DFT results

MoS2, two-dimensional structure, +3% biaxial strain in its plane; DFT (PBE) (remark: without LO-TO splitting); highest-frequency Γ mode without LO–TO splitting: 443 cm^-1
HfZrV2W2 (Pmma, orthorhombic); DFT-LDA; lattice parameter along the a axis: 5.189 Å; lattice constant b: 5.210 Å; lattice constant c: 7.307 Å; density: 12.43 g/cc; nearest-neighbor distance averaged over all atoms: 2.732 Å